Simulation summary

[Boltzmann equation in PET-MAD, on a structure that the potential relaxed and DFT didn't] lithium strontium arsenide (LiSrAs) [P-6m2], temperature: 300, grain: 50: Tr(κL)/3 at 300 K (BTE, ML interatomic potential) = 3.92 W/m-K, κph at 300 K along the most thermally conductive direction, from the BTE using a machine learning potential (MLP) = 4.35 W/m-K, lattice thermal conductivity along the least conductive direction at 300 K (BTE, machine-learned potential) = 3.70 W/m-K, max/min LTC anisotropy at 300 K (MLIP-BTE) = 1.18, directionally averaged lattice thermal conductivity κL of the isotopically pure crystal at 300 K from the phonon BTE with an ML potential = 3.95 W/m-K, average phonon broadening relative to mode frequency at 300 K from the BTE with a machine-learning force field = 1.4 %
[r²SCAN] MgBeS2 [I-42d]: magnetic moment = 0.00 μB per atom
[r2SCAN+rVV10] Rb2Hg3Se4 [Cm]: magnetic moment = 0.00 μB per atom
[r2SCAN+rVV10] Ca2Pd [I4/mmm]: magnetic moment = 0.00 μB per atom
[r²SCAN] Ca1 H1 Nb1 O4 [P21]: high-frequency dielectric constant = 4.11, minimum optical phonon frequency at q = 0 = 82 cm-1, ω_max(Γ) with LO–TO splitting = 3207 cm-1, average frequency of the IR-active modes = 147 cm-1
[PBEsol with the coupling to phonons] strontium bismuth antimonide (SrBiSb) [P21/m]: Sommerfeld constant γ = 3.55 mJ/(mol K²)
[G0W0 with spin-orbit coupling] aluminogermanate sodalite Na4Al3Ge3O12I: computed E_gap = 6.60 eV
[r²SCAN] Bi1 Br1 F7 Ta1 [P1]: E_form = -2.86 eV/atom
[Boltzmann equation in r2SCAN] α-osmium tetraphosphide, temperature: 300: mean phonon thermal conductivity at 300 K calculated with the r2SCAN functional = 21.4 W/m-K, lowest directional κL at 300 K (r2SCAN, phonon BTE) = 18.84 W/m-K, lattice thermal conductivity anisotropy ratio κ_max/κ_min at 300 K (BTE, r2SCAN) = 1.35, average frequency-normalised phonon linewidth at 300 K (Boltzmann transport, r2SCAN) = 0.5 %, proportion of κL due to wave-like phonon tunnelling at 300 K (Boltzmann equation, r2SCAN) = 0.0 %
[r²SCAN] SrCuPF [P4/nmm]: D_calc = 4.88 g/cm³, formation energy with respect to competing phases = 34 meV per atom, cohesion energy = 4.47 eV/atom, DOS(EF) = 0.33 per eV per atom
[vdW-DF3-opt2] calcium monohydride [P4/nmm]: D_calc = 1.68 g/cm³, formation energy with respect to competing phases = 29 meV per atom, DOS(EF) = 0.51 per eV per atom
[HSE06] sodium manganese phosphide (NaMnP) [P4/nmm]: computed E_gap = 1.65 eV
[r²SCAN] intermetallic LiTc2Pd2 [R-3m]: magnetic moment = 0.00 μB per atom
[r2SCAN, of the electrons alone, at long wavelengths] lutetium trichloride [Fm-3m]: birefringence Δn = 0.000, refractive index n = 2.350
[r²SCAN] intermetallic Ca6Y2NiPt [Amm2]: E_form = -0.33 eV/atom
[r²SCAN] Sr3Ag2Te2 [R-3m]: average volume per atom = 33.1 Å^3/atom